* LaCl3(10-10), reaction La* + 3 Cl* + 2 NH3(g) → La vacancy + LaCl(NH2)2(g) + 2 HCl(g) at a top La atom (originally bonded to 8 Cl), 1.96 nm² cell: HSE06-D3(BJ)//r²SCAN+rVV10 (remark: r2SCAN+rVV10 missed its lab check on which materials etch) energy change of the overall reaction per etched atom 7.99 eV
* fluorinated monoclinic ZrO2(-111), with 18.0 F per nm², reaction Zr* + 4 F* + 3 iPrOH(g) → Zr vacancy + ZrF(OiPr)3(g) + 3 HF(g) at a top Zr atom (originally bonded to 6 F; already out on the surface, 6.4 Å from its lattice site), in a rebuilt form of the surface, 1.33 nm² cell: rev-vdW-DF2//r²SCAN+rVV10 (remark: r2SCAN+rVV10 missed its lab check on which materials etch; the surface has many rebuilt forms, and lower ones may exist; the surface is metastable, as it has a lower form) energy change of the overall reaction per etched atom 3.18 eV
* Ni(s) [Fm-3m], etch reaction Ni(s) + Htfac(g) → Ni(tfac)(g) + 0.5 H2(g) (tfac = trifluoroacetylacetonate): rev-vdW-DF2//r²SCAN+rVV10 (remark: only r2SCAN+rVV10 has a lab check's verdict) energy change of the overall reaction per etched atom 2.48 eV
* fluorinated (110) face of rutile-phase SnO$_{2}$ carrying 9.3 fluorine atoms per square nanometer, reaction Sn* + 4 F* + 3 H(Me2amd)(g) → Sn vacancy + SnF(Me2amd)3(g) + 3 HF(g) (Me2amd = N,N'-dimethylacetamidinate) at a top Sn atom (originally bonded to 5 O and 1 F), A = 1.29 nm² per surface cell: ωB97M-V//r²SCAN+rVV10 (remark: r2SCAN+rVV10 missed its lab check on which materials etch; sensitive to the slab's thickness) energy change of the overall reaction per etched atom 5.91 eV
* bulk CoCl$_{2}$ crystal [R-3m], etch reaction CoCl2(s) + 2 N2H4(g) → CoCl2(N2H4)2(g): r²SCAN+rVV10 (remark: another spin state is close in energy) energy change of the overall reaction per etched atom -0.37 eV
* HfOF$_{2}$ (amorphous), reaction Hf* + 4 F* + 3 SiI4(g) → Hf vacancy + HfFI3(g) + 3 SiFI3(g) at a top Hf atom (originally bonded to 6 F), A = 1.39 nm² per surface cell: r²SCAN+rVV10 (remark: this method missed its lab check on which materials etch; one site of one small amorphous model) energy change of the overall reaction per etched atom 2.21 eV
* HfF$_{4}$ (100), reaction Hf* + 4 F* + NH3(g) → Hf vacancy + HfF3(NH2)(g) + HF(g) at a top Hf atom (originally bonded to 6 F), A = 1.52 nm² per surface cell: RPBE//r²SCAN+rVV10 (remark: r2SCAN+rVV10 missed its lab check on which materials etch) energy change of the overall reaction per etched atom 1.99 eV